Heusler GdInPd₂, -1% biaxial strain in the (001) plane by optB88-vdW+U => net magnetic moment μ 1.81 μB/atom
ordered AuBr₀.₅I₀.₅ (P-42₁m, tetragonal) by PET-MAD-S 1.6+D3(BJ) (machine-learned potential) => E_form -0.24 eV/atom
Cd₂O₇Sb₂ (C2/m, monoclinic) by Hartree-Fock (remark: without LO-TO splitting) => ω_max(Γ) 967 cm-1
Au₇Si (Fm-3m, cubic) by GGA-PBEsol => lowest Γ-point phonon frequency excluding acoustic modes (imaginary reported as negative) -43.44 cm-1
LaSb2O4I (P4/mmm) by HSE => cell volume per atom 18.3 Å³ per atom
K2Pd2PtTe4 (C2/m) by PET-OMAD-S (machine-learned potential) => shear modulus (VRH average) 6.02 GPa, VRH-averaged elastic modulus E 16.33 GPa, largest normal-mode wavenumber at the simulation cell's Brillouin-zone center 226.1 cm-1, Poisson's ratio (Voigt–Reuss–Hill average) 0.357, longitudinal acoustic velocity (polycrystalline average) 2.081 km s⁻¹, transverse wave speed cT in a polycrystalline solid 0.982 km s⁻¹
Li₂O (P4₂/mnm, tetragonal), -3.6% biaxial strain in the (110) plane by rigid-ion Morse (force field) => E_strained − E_unstrained 25.19 meV per atom, mean in-plane normal stress in the tension-positive convention -12.47 GPa
Co₃Ge₂Sn (P6/mmm, hexagonal) by MACE-MPA-0 (machine-learned potential) => bulk modulus 167 GPa
Nb₂O₅ (C2/m, monoclinic), +0.8% uniaxial strain along [100] by DD-r2SCANH => calculated minimum vertical band gap 5.251 eV [measured: unstrained Nb2O5 (orthorhombic, Pbam): band gap = 3.5 eV]
BeCd₄Te₅ (Imm2, orthorhombic) by GGA-PBEsol => lowest Γ-point phonon frequency excluding acoustic modes (imaginary reported as negative) 29.94 cm-1
Pt2Mo-type MoNi₂, -3% biaxial strain in the (001) plane by HSE => lowest Γ-point phonon frequency excluding acoustic modes (imaginary reported as negative) 175.9 cm-1
MgMoTi₂ (P4/mmm, tetragonal) by WC => cell volume per atom 17.3 Å³ per atom